DFT results

| Formula | Space group | Case | Functional | Remark | Result |
|---|---|---|---|---|---|
| a-SiO2 slab with 4.1 surface OH per nm² | - | reaction Mo(CO)6 → Mo(CO)5* + CO at a full inhibitor layer of butylphosphonic acid (bound by BuPO3H2 + OH* → PC4H10O3* + H2O; 3.4 per nm²), less one molecule per cell,, lateral cell area: 1.45 nm² | r²SCAN+rVV10 | not checked against measurements; from a constrained structure, not a true saddle; one patch of a glass that a learned potential made; the slab has a lower form | saddle-point energy relative to the isolated reactants 1.42 eV; energy barrier with respect to the adsorbed state 2.28 eV; TS energy on the inhibited surface relative to that on the uninhibited surface, each at its best site 1.05 eV |
| CH2NH adsorbed on Co(0001) | - | - | optB88-vdW//rev-vdW-DF2 | the same calculation in rev-vdW-DF2 missed its lab check | adsorption energy (negative values indicate binding) -1.41 eV; E_form (ref. CH4(g), NH3(g), H2(g)) 0.93 eV |
| single Mo adatom at a close-packed step on vicinal Rh(100) | - | - | transition-state theory on RPBE with PBEsol's prefactor | the same calculation in r2SCAN+rVV10 missed its lab check on barriers | downhill hop rate across the step edge, per path, 25 °C 1.5e-16 s⁻¹; downhill hop rate across the step edge, per path, 100 °C 7.4e-11 s⁻¹; downhill hop rate across the step edge, per path, 250 °C 0.00022 s⁻¹; downhill hop rate across the step edge, per path, 400 °C 0.88 s⁻¹ |
| rock-salt TiN | Fm-3m | interstitial He, in the lowest form on its migration path | PBEsol | not checked against measurements | trace of the relaxation volume tensor 5.6 Å³ |
| amorphous InGaZnO4 of low density (5.53 g/cm³) | - | In atom (bonded to 6 O at 2.14 to 2.29 Å), defect-free, quenched sample 6 | HSE06 on r²SCAN geometries | such values missed their lab check, which had only other elements; a learned potential made the glass | QCC C_Q for In-115 178 MHz |
| gas-phase dissociative ionization e⁻ + Ru(CO)3(PMe3) → Ru(CO)3 + PMe3⁺ + 2 e⁻ | - | - | r²SCAN-D4//ωB97X-D3(BJ) | not checked against measurements | thermochemical reaction threshold ΔE(0 K) 9.75 eV |
| dimer-reconstructed Si(100)-(2×1) surface with each dimer atom capped by one H | - | etch step (*Si)2(*SiH)SiH + H2(g) → (*Si)(*SiH)SiH2 + *SiH (H2 breaking the Si-Si back bond), lateral cell area of 1.18 nm² | transition-state theory on ωB97M-V//r²SCAN+rVV10 with a CCSD(T) cluster correction | r2SCAN+rVV10 missed its lab check on barriers | common logarithm of the reaction frequency per free site in s⁻¹ at 25 °C, gas supplied at 1 Torr -44.5; common logarithm of the reaction frequency per free site in s⁻¹ at 250 °C, gas supplied at 1 Torr -23.7; common logarithm of the reaction frequency per free site in s⁻¹ at 600 °C, gas supplied at 1 Torr -12.6 |
| interstitial N inside the layer in free-standing monolayer ZrNCl (β) | - | - | HSE06 | not checked against measurements | formation enthalpy of the neutral defect with respect to N2(g) 3.82 eV |
| Pd3Pb2As | Cmc2_1, no. 36 | r2SCAN-optimized geometry, lattice parameters a > b > c | r²SCAN + Boltzmann transport with a constant mean free path | this method missed its lab check | 295 K ordinary Hall coeff. (low field, B along a, − for electrons, + for holes) -4.78 ×10⁻¹⁰ m³/C; ordinary low-field Hall coefficient R_H for B ∥ b at 295 K (negative for electrons) -3.66 ×10⁻¹⁰ m³/C; low-field ordinary R_H (295 K, H ∥ c) -2.13 ×10⁻¹⁰ m³/C; ordinary Hall effect (OHE) coefficient averaged over orientations at 295 K (weak field, negative for electrons) -3.52 ×10⁻¹⁰ m³/C |
| GaAs (gallium monoarsenide) | F-43m, no. 216 | under [221] uniaxial tensile stress | r2SCAN | on a k-mesh that may miss the band edges | theoretical E_g at 0% strain in tension 0.91 eV; theoretical E_g at 1% strain in tension 0.82 eV; theoretical E_g at 2.5% strain in tension 0.69 eV; theoretical E_g at 5% strain in tension 0.48 eV; theoretical E_g at 7.5% strain in tension 0.35 eV; theoretical E_g at 10% strain in tension 0.28 eV |
| aqueous Sn(OH)3-OSn(OH)3 + H2PO4⁻ reaction (Sn–O cleavage, SnO2 cluster model) | - | 3 additional explicit waters, etchant concentration 1 mol/L, via initial coordination of the entering group to the metal | ωB97M-V/SMD//B3LYP-D4 | this method missed its lab check; the metal has fewer neighbors than in many solids, so may react far more easily than its film; the metal may hold too few waters; ωB97M-V's barriers on metals are below measured ones; forms with a further bridge, which can be much lower, were left out | gas-phase ΔE_el part of the activation Gibbs energy at 25 °C 50.1 kJ mol⁻¹; contribution of implicit solvation to the free energy of activation at 25 °C -17.3 kJ mol⁻¹; ΔZPE‡ at 25 °C 3.2 kJ mol⁻¹; thermal enthalpy correction to ΔG‡ (excluding ZPE) at 25 °C -4.6 kJ mol⁻¹; entropy correction (-TΔS) to the Gibbs activation energy at 25 °C 9.1 kJ mol⁻¹ |
| wurtzite AlN with Mg on 12.5% of the cation sites and Zr on 12.5% of the cation sites, with the dopants confined to every second basal plane | - | stress-free, Al36Mg6Zr6N48 cell | LDA | not checked against measurements | a lattice parameter 3.181 Å; cell length c 5.023 Å |
| clean Ge(001) 2×1 | - | reaction Si3H8(g) → Si2H5* + SiH3* (dissociative adsorption; the two halves go to facing atoms of two dimer rows) at whichever two nearby dimer atoms give the lowest path (bare Ge and bare Ge), 2.56 nm² slab cell | transition-state theory on HSE06-D3(BJ)//r²SCAN+rVV10 | r2SCAN+rVV10 missed its lab check on barriers | log10 of the number of barrier crossings per second per free site from the gas at 1 Torr, 300 °C 2.1; log10 of the number of barrier crossings per second per free site from the gas at 1 Torr, 400 °C 1.8; log10 of the number of barrier crossings per second per free site from the gas at 1 Torr, 500 °C 1.6; log10 k_ads→TS (k in s⁻¹) at 300 °C 6.3; log10 k_ads→TS (k in s⁻¹) at 400 °C 7.2; log10 k_ads→TS (k in s⁻¹) at 500 °C 7.8 |
| substitutional defect Ge_Mo in an unsupported 2H-MoTe2 sheet one monolayer thick | - | - | HSE06 | such sites, shapes and spins missed their lab check | minimum Ge–Te distance for defect charge +1 2.67 Å; Bader charge on Ge (q = +1) 0.31 e; minimum Ge–Te distance for defect charge 0 2.67 Å; Bader charge on Ge (q = 0) 0.37 e; minimum Ge–Te distance for defect charge -1 2.69 Å; Bader charge on Ge (q = -1) 0.37 e |
| In2O3 (amorphous) | - | In atom (neighbours O at 2.10, 2.25, 2.25, 2.26, 2.27 and 2.28 Å; nearest metal In at 3.19 Å), defect-free, melt-quenched sample 3 | r2SCAN | not checked against measurements; a learned potential made the glass | initial-state In 1s binding energy relative to the average for indium in the defect-free film 0.16 eV |
| amorphous In-Zn oxide (In:Zn = 1:3) | - | O atom (bonded to 1 In and 3 Zn at 1.91 to 2.24 Å), defect-free, quenched sample 4 | r²SCAN with semicore states | such values missed their lab check; a learned potential made the glass; the sign means little, as η is near 1 | C_Q (e²qQ/h) of ¹⁷O -2.15 MHz |
| (11-20) surface of α-AlF3 | - | reaction Al* + 3 F* + 2 SiH4(g) → Al vacancy + AlH2F(g) + 2 SiH3F(g) at a top Al atom (originally bonded to 5 F), lateral cell area of 1.39 nm² | HSE06-D3(BJ)//r²SCAN+rVV10 | r2SCAN+rVV10 missed its lab check on which materials etch | net reaction energy per atom removed 5.02 eV |
| the reaction CH3NH* → CH3N* + H* on Al-terminated Al3Ta(110) | - | - | r²SCAN+rVV10//rev-vdW-DF2 | not checked against measurements | reaction energy for separately adsorbed reactants and products 0.41 eV |
| dissociative electron attachment to gas-phase MoF2Cl2 yielding MoFCl2⁻ + F | - | - | r²SCAN-D4//ωB97X-D3(BJ) | not checked against measurements | thermochemical reaction threshold ΔE(0 K) 2.84 eV |
| clean Cu(111) | - | reaction HfCp(NMe2)3 → C11H22HfN3* + H* (by C-H scission; HfCp(NMe2)3 = (cyclopentadienyl)tris(dimethylamido)hafnium) at a full inhibitor layer of trichloro(propyl)silane (bound by Si(nPr)Cl3 → SiC3H7Cl2* + Cl*; 2.0 per nm²), less one molecule per cell,, lateral cell area: 1.48 nm² | rev-vdW-DF2//r²SCAN+rVV10 | not checked against measurements; the inhibitors move aside, over an unknown barrier | adsorbed-product state energy with respect to the isolated reactants -0.74 eV |
| LiNbO3 (lithium metaniobate) | R3c, no. 161 | LiNbO3-type phase, stretched in the [2-1-13] direction under uniaxial stress conditions | PBEsol | - | true tensile stress σ at ε = 1% 1.74 GPa; true tensile stress σ at ε = 2.5% 4.16 GPa; true tensile stress σ at ε = 5% 7.51 GPa; true tensile stress σ at ε = 6.2% 8.74 GPa; true tensile stress σ at ε = 7.5% 9.50 GPa; true tensile stress σ at ε = 8.7% 9.80 GPa |
| V_O in TiN(001)/a-Al2O3/TiN(001) with 5.2 additional O/nm² | - | in a-Al2O3, 7.6 Å from the outermost atomic plane of the electrode at interface 1, coordinated by 3 Al, 8.6×10¹³ cm⁻² | HSE06 | one site in one model; includes another atom's leaving its site | defect charge state q at the Fermi level of the electrode 2 e; defect-induced gain in Bader electrons of the electrode 0.79; minimum Al–Al separation across the vacancy 5.32 Å |
| second intermediate in the aqueous cleavage of the Ge-Ge bond of Ge(GeH3)F2-GeH3 (a cluster model of germanium) by HF2⁻ | - | 3 further explicit waters, etchant at 1 mol/L, associative path; at this point: with the bond broken and a new group on the center | ωB97M-V/SMD//B3LYP-D4 | - | IAO-derived charge of the germanium center 1.49 e; IAO partial charge of the leaving germanium atom -0.38 e |
| Si40O40N18C10H14 model of amorphous SiOCN with 11 at.% hydrogen | - | one Kr atom, lowest-energy interstitial site of one cell, centre 2.87 Å from the nearest pristine host atom, shortest contact with the host Kr···H 2.88 Å | rev-vdW-DF2 on r²SCAN+rVV10 geometries | not checked against measurements; the glass is a bond-switching model | incorporation energy E_inc (free-gas reference, negative means bound) -0.35 eV |